| formula | system | functional | remark | quadrupole coupling C_Q of ⁷¹Ga [MHz] |
|---|---|---|---|---|
| amorphous InGaZnO4 of low density (4.75 g/cm³) | Ga atom (bonded to 4 O; 3.23 Å from the defect) at an O vacancy (charge +2; the missing O was bonded to 3 In; nearest metals In at 2.3 Å, In at 2.5 Å, In at 2.7 Å, Ga at 3.2 Å and Ga at 3.6 Å) | LAK on r²SCAN geometries | such values missed their lab check; a learned potential made the glass; the sign means little, as η is near 1 | -12.7 |